Computed values

r²SCAN run on InGaZnO4 (IGZO) (P2/m), O-site vacancy paired with a H interstitial defect, with an ordered cation distribution, O site with local environment 1 Ga + 3 In, mean neighbour distance 2.15 Å, net spin moment 0 μB when the charge is +3 and 1 μB when it is +2, in a metastable geometry when it is +2 (remark: one charge is never the lowest (negative U); the pair isn't bound at some charges; such values missed their lab check) finished: lattice relaxation energy in charge state +3, starting from the relaxed structure of charge state +2 = 0.78 eV, HR factor, q = +3, starting at the q = +2 geometry = 30, 1D effective phonon energy ħΩ, charge +3, +3/+2 CCD = 20 meV, 1D effective phonon energy ħΩ, charge +2, +3/+2 CCD = 16 meV, PL band width W(0 K) for hole capture by the +2 state = 0.41 eV
DD-r2SCAN run on β-silicon nitride, Au atom occupying a Si lattice site, total spin moment of 2 μB in the +1 charge state and 1 μB in the 0 charge state (remark: the spin is unsure; such values missed their lab check) finished: lattice relaxation energy in charge state +1, starting from the relaxed structure of charge state 0 = 0.58 eV, HR factor, q = +1, starting at the q = 0 geometry = 8.0, 1D effective phonon energy ħΩ, charge +1, +1/0 CCD = 58 meV, lattice relaxation energy in charge state 0, starting from the relaxed structure of charge state +1 = 0.66 eV, HR factor, q = 0, starting at the q = +1 geometry = 8.5, 1D effective phonon energy ħΩ, charge 0, +1/0 CCD = 66 meV
HISS run on wurtzite gallium nitride (P63mc), Mn atom occupying a Ga lattice site paired with a Ga-site vacancy, total spin moment of 4 μB in the +1 charge state and 5 μB in the 0 charge state (remark: a lower electronic state was found; the spin is unsure; such values missed their lab check) finished: lattice relaxation energy in charge state +1, starting from the relaxed structure of charge state 0 = 0.63 eV, HR factor, q = +1, starting at the q = 0 geometry = 11, 1D effective phonon energy ħΩ, charge +1, +1/0 CCD = 51 meV, lattice relaxation energy in charge state 0, starting from the relaxed structure of charge state +1 = 0.91 eV, HR factor, q = 0, starting at the q = +1 geometry = 17, 1D effective phonon energy ħΩ, charge 0, +1/0 CCD = 51 meV
HSE run on monoclinic HfO2 (P21/c), S on O's site, on the O site with 3 Hf neighbours at a mean 2.08 Å, net spin 0 μB at charge 0 and 1 μB at charge -1 (remark: such values missed their lab check) finished: lattice relaxation energy in charge state 0, starting from the relaxed structure of charge state -1 = 0.87 eV, HR factor, q = 0, starting at the q = -1 geometry = 22, 1D effective phonon energy ħΩ, charge 0, 0/-1 CCD = 31 meV, 1D effective phonon energy ħΩ, charge -1, 0/-1 CCD = 27 meV
r²SCAN run on α-quartz SiO2 (P3221), Sc on Si's site, net spin 2 μB at charge +1 and 1 μB at charge 0, in a metastable form at charge +1 (remark: the same atoms are lower as another defect; one charge would lose its carrier to a band; from an extrapolated curve; such values missed their lab check) finished: lattice relaxation energy in charge state +1, starting from the relaxed structure of charge state 0 = 0.40 eV, HR factor, q = +1, starting at the q = 0 geometry = 5.6
HSE run on α-aluminum oxide (R-3c), S atom occupying an O lattice site, spin-polarized, total moment 1 μB at charge state +3 and 0 μB at charge state +2, not the lowest-energy structure but a metastable one at charge state +2 (remark: it has rearranged away from the named sites; one charge is never the lowest (negative U); such values missed their lab check) finished: lattice relaxation energy in charge state +3, starting from the relaxed structure of charge state +2 = 1.80 eV, lattice relaxation energy in charge state +2, starting from the relaxed structure of charge state +3 = 2.82 eV
HSE run on 4H-silicon carbide, P atom occupying a Si lattice site paired with a H interstitial defect, Si_h site, net magnetic moment 1 μB at q = +1 and 0 μB at q = 0, not the lowest-energy form but a metastable one at q = 0 (remark: one charge is never the lowest (negative U); such values missed their lab check) finished: lattice relaxation energy in charge state +1, starting from the relaxed structure of charge state 0 = 0.54 eV, HR factor, q = +1, starting at the q = 0 geometry = 10, 1D effective phonon energy ħΩ, charge +1, +1/0 CCD = 48 meV, lattice relaxation energy in charge state 0, starting from the relaxed structure of charge state +1 = 0.53 eV, HR factor, q = 0, starting at the q = +1 geometry = 8.1, 1D effective phonon energy ħΩ, charge 0, +1/0 CCD = 60 meV
DD-r2SCAN run on diamond cubic silicon (Fd-3m), Mn interstitial defect, total spin moment of 4 μB in the +1 charge state and 3 μB in the 0 charge state (remark: such values missed their lab check) finished: lattice relaxation energy in charge state +1, starting from the relaxed structure of charge state 0 = 0.08 eV, HR factor, q = +1, starting at the q = 0 geometry = 3.5, 1D effective phonon energy ħΩ, charge +1, +1/0 CCD = 23 meV, lattice relaxation energy in charge state 0, starting from the relaxed structure of charge state +1 = 0.08 eV, HR factor, q = 0, starting at the q = +1 geometry = 3.3, 1D effective phonon energy ħΩ, charge 0, +1/0 CCD = 23 meV
DD-r2SCAN run on monoclinic zirconium dioxide, Ru atom occupying a Zr lattice site, total spin moment of 0 μB in the -2 charge state and 1 μB in the -3 charge state (remark: a lower electronic state was found; one charge is never the lowest (negative U); from an extrapolated curve; such values missed their lab check) finished: lattice relaxation energy in charge state -3, starting from the relaxed structure of charge state -2 = 2.14 eV
r²SCAN run on wurtzite aluminum nitride (P63mc), Ge atom occupying a N lattice site, total spin moment of 2 μB in the +1 charge state and 1 μB in the 0 charge state (remark: such values missed their lab check) finished: lattice relaxation energy in charge state +1, starting from the relaxed structure of charge state 0 = 0.71 eV, HR factor, q = +1, starting at the q = 0 geometry = 15, 1D effective phonon energy ħΩ, charge +1, +1/0 CCD = 38 meV, lattice relaxation energy in charge state 0, starting from the relaxed structure of charge state +1 = 0.78 eV, HR factor, q = 0, starting at the q = +1 geometry = 15, 1D effective phonon energy ħΩ, charge 0, +1/0 CCD = 43 meV
r²SCAN run on bixbyite indium(III) oxide, Li atom occupying an In lattice site, In site in a shell of 6 O, mean radius 2.19 Å, charge states +1 and 0 with net moments of 1 μB and 0 μB respectively (remark: the same atoms are lower as another defect; from an extrapolated curve; such values missed their lab check) finished: lattice relaxation energy in charge state +1, starting from the relaxed structure of charge state 0 = 0.81 eV, HR factor, q = +1, starting at the q = 0 geometry = 23